DFT results

clean Cu(111) surface, reaction C12H28NSi* + H2O → SiMe2(nOct)(NMe2) + OH* at a full inhibitor layer of (dimethylamino)dimethyl(octyl)silane (bound by SiMe2(nOct)(NMe2) → SiC12H28N* + ½ H2; 1.3 per nm²), A = 1.48 nm², P = 10 Pa by transition-state theory on rev-vdW-DF2//r²SCAN+rVV10 (remark: r2SCAN+rVV10 missed its lab check on layers' densities and losses; crowded by its periodic images) -> log10(net TOF / s⁻¹) at 150 °C, without competing reactions -6.4, log10(net TOF / s⁻¹) at 250 °C, without competing reactions -5.0, log10(net TOF / s⁻¹) at 350 °C, without competing reactions -3.9, log10(net TOF / s⁻¹) at 450 °C, without competing reactions -3.2
amorphous SiO2 with 4.1 OH per nm², H2O adsorbed on a full inhibitor layer of (dimethylamino)dimethyl(octyl)silane (bound by SiMe2(nOct)(NMe2) + H* → SiC10H23* + C2H7N; 2.8 per nm²), 1.45 nm² cell, gas at 10 Pa by transition-state theory on optB88-vdW//r²SCAN+rVV10 (remark: r2SCAN+rVV10 missed its lab check on layers' densities and losses; one patch of a glass that a learned potential made; the reference surface relaxed to a lower form; the slab has a lower form) -> log10 of the equilibrium fractional coverage of the molecular (non-dissociated) precursor state at 250 °C, ignoring its reactions -7.3
clean W(110) surface, reaction [C2H5O]* + Mo(cht)(CO)3 → [C2H5O]Mo(cht)(CO)2* + CO (Mo(cht)(CO)3 = tricarbonyl(cycloheptatriene)molybdenum) at a full inhibitor layer of ethanol (bound by EtOH → C2H5O* + ½ H2; 6.7 per nm²), A = 1.48 nm², P = 10 Pa by transition-state theory on optB88-vdW//r²SCAN+rVV10 (remark: not checked against measurements; from a constrained structure, not a true saddle; the final products' energy is unknown; with estimated vibrations) -> log10(net TOF / s⁻¹) at 150 °C, without competing reactions -51.5, log10(net TOF / s⁻¹) at 250 °C, without competing reactions -42.5, log10(net TOF / s⁻¹) at 350 °C, without competing reactions -36.4
clean TiN (100) facet, (1,3-cyclohexadiene)(p-cymene)ruthenium adsorbed on a full inhibitor layer of acetic acid (bound by AcOH → C2H3O2* + ½ H2; 5.6 per nm²), less one molecule per cell,, 1.78 nm² surface unit cell by rev-vdW-DF2//r²SCAN+rVV10 (remark: not checked against measurements) -> non-dissociative adsorption energy (negative if bound) -0.87 eV
clean Ru(0001) surface, reaction [C12H28NSi]* + Ru(EtCp)2 → EtCp* + [C12H28NSi]Ru(EtCp)* (Ru(EtCp)2 = bis(ethylcyclopentadienyl)ruthenium) at a full inhibitor layer of (dimethylamino)dimethyl(octyl)silane (bound by SiMe2(nOct)(NMe2) → SiC12H28N* + ½ H2; 1.9 per nm²), A = 1.57 nm², P = 10 Pa by transition-state theory on optB88-vdW//r²SCAN+rVV10 (remark: not checked against measurements; from a constrained structure, not a true saddle; with estimated vibrations) -> common logarithm of the forward reaction rate coefficient (per second, from the adsorbed state) at 250 °C -29.4
non-crystalline HfO2 with 6.7 surface OH groups per square nanometer, reaction O-H* + Hf(OiPr)4 → O-Hf(OiPr)3* + iPrOH (Hf(OiPr)4 = tetraisopropoxohafnium) at a full inhibitor layer of bis(dimethylamino)dimethylsilane (bound by SiMe2(NMe2)2 + H* → SiC4H12N* + C2H7N; 1.7 per nm²), A = 1.19 nm², P = 10 Pa by transition-state theory on ωB97M-V//r²SCAN+rVV10 (remark: not checked against measurements; a surface atom is drawn up, over an unknown barrier; from a constrained structure, not a true saddle; one patch of a glass that a learned potential made; the top may be a constrained point on the way into the layer; with estimated vibrations) -> log10 of the back-reaction rate constant in s⁻¹ at 250 °C 8.3, log10 of the probability of reaction per gas-surface collision at 250 °C -11.5
(0001)-oriented β-Si3N4 surface functionalized with chlorine at 6.0 atoms/nm² and NH at 6.0 groups/nm², reaction Cl* + Hf(NMe2)4 → NMe2* + HfCl(NMe2)3 (Hf(NMe2)4 = tetrakis(dimethylamido)hafnium), 1.50 nm² surface unit cell by r²SCAN+rVV10 -> d_TS(Hf–Cl) of the bond formed in the reaction 2.73 Å, d_TS(N–Si) of the bond formed in the reaction 2.37 Å, d_TS(Cl–Si) of the bond cleaved in the reaction 2.32 Å, d_TS(Hf–N) of the bond cleaved in the reaction 2.22 Å, TS imaginary frequency (lower bound) 58 cm-1, zero-point energy correction to the transition-state energy relative to the separated reactants 0.15 eV
clean Pt(111) surface, reaction C5H14NSi* → CH2* + C4H12NSi* at a full inhibitor layer of (dimethylamino)trimethylsilane (bound by SiMe3(NMe2) → SiC5H14N* + ½ H2; 1.8 per nm²), 1.67 nm² surface unit cell by RPBE//r²SCAN+rVV10 (remark: r2SCAN+rVV10 missed its lab check on layers' densities and losses) -> energy barrier 0.85 eV